Calculations on the strontium iridium hydride Sr$_2$IrH$_5$ (#107) with DFT-r2SCAN yield an elastic Debye temperature of 321.7 K.
Calculations on intermetallic NbWNi$_2$Rh$_2$ (#44) with DFT-PBEsol yield a density of states within about 0.2 eV of the Fermi level of 1.203 states/eV per atom.
Calculations on rocksalt mercuric sulfide with HSEsol (remark: doubtful: it includes the strain energy of another functional's geometry) yield an energy relative to the P3221 structure of 171.7 meV/atom.
Calculations on intermetallic ScTi$_2$Fe$_3$ (#123) with SevenNet-l3i5 (machine-learned potential) yield a shear modulus (Hill average) of 52.78 GPa, a Young's modulus (Hill average) of 141.8 GPa, an elastic constant C11 of 278.6 GPa, an elastic constant C12 of 84.13 GPa, an elastic constant C13 of 91.66 GPa and an elastic constant C33 of 260.9 GPa.
With DFT-HSE06, we obtain for intermetallic In$_2$Cu$_2$Sn$_3$ (#139) a density of states within about 0.2 eV of the Fermi level of 0.388 states/eV per atom.
Calculations on intermetallic Nb$_7$Mn (#139) with HSEsol yield a calculated band gap of 0.0 eV.
Calculations on the yttrium titanium nitride YTi$_2$N$_3$ (#139) with SCAN yield a calculated band gap of 0.0 eV.
Calculations on δ-Ni$_2$Al$_3$ (#164) with DFT-HSE06 yield a formation energy of -0.7 eV/atom. When Ni2Al3 (P-3m1) is measured, the formation enthalpy is -282.6 kJ/mol (δ).
Calculations on the lutetium copper oxide LuCuO$_3$ (#57) with DFT-HSE06 yield a calculated band gap of 2.3 eV.
Calculations on MnO$_3$Cl (#36) (pressure: 4 GPa) with HSE06+D3 yield a longest distance from Cl to its first shell of neighbours of 2.058 Å and a change in volume of -22.21 %.
Calculations on the strontium europium palladium arsenide SrEuPd$_2$As$_2$ (#44) with DFT-r2SCAN yield a formation energy of -1.1 eV/atom.
Calculations on intermetallic Ru$_5$RhCo$_{10}$ (#21) with PET-OMat-S (machine-learned potential) yield a lowest optical phonon at the zone centre (negative if imaginary) of 104.0 cm⁻¹.
Calculations on intermetallic Pt$_4$CoCuAl$_6$ (#139) (biaxially strained by +1% in the (001) plane, cell otherwise fixed) with DFT-PBEsol yield a density of states within about 0.4 eV of the Fermi level of 0.364 states/eV per atom, an energy relative to the unstrained cell of 3.066 meV/atom and a mean in-plane stress, positive in tension of 3.611 GPa.
With DFT-HSE06, we obtain for intermetallic NbCoCu$_4$ (#216) a calculated band gap of 0.0 eV.
Calculations on the vanadium rhenium selenide VReSe$_4$ (#8) with DFT (LDA) yield a density of states within about 0.2 eV of the Fermi level of 0.373 states/eV per atom.
Calculations on D03 trimanganese silicide (uniaxial [111] strain of +0.5%) with MACE-MPA-0 (machine-learned potential) yield an energy relative to the unstrained cell of 0.246 meV/atom and a uniaxial stress, positive in tension of 1.447 GPa.
Calculations on low cristobalite (silicon dioxide) (applied [001]–[100] shear of +2.25%) with non-SCC DFTB (tight binding) yield an energy relative to the unstrained cell of 1.511 meV/atom and a shear stress of 1.591 GPa.
Calculations on intermetallic Ag$_5$Au$_3$ (#38) with EAM (force field) yield a bulk modulus of 115 GPa.
Calculations on the calcium indium aluminum selenide CaInAlSe$_4$ (#82) with DFT-HSE06 yield a formation energy of -1.2 eV/atom.
Calculations on C$_6$Al$_2$Cl$_{10}$N$_2$S$_4$ (#2) with rVV10 yield a calculated smallest direct gap of 0.755 eV.
With DFT-r2SCAN, we obtain for Cs$_2$PoI$_6$ (#225) (biaxially strained by +3% in the (110) plane) a mean electronic relative permittivity of 4.223 and a long-wavelength refractive index (mean over directions) of 2.055.
Calculations on ordered Sc$_{0.6}$Al$_{0.2}$Ga$_{0.2}$N (#44) with DFT-PBEsol yield a formation energy of -1.5 eV/atom.
Calculations on lithium ruthenate (#12) (C2 ordered phase, 50% dissimilar pairs) with RPA@r2SCAN yield an energy relative to the Immm order of -6.986 meV/atom.
Calculations on chromium mononitride (#139) with PBEsol+DMFT yield a largest lasting moment of a d shell in the paramagnet of 2.669 μB and a largest instantaneous moment of a d shell of 2.919 μB.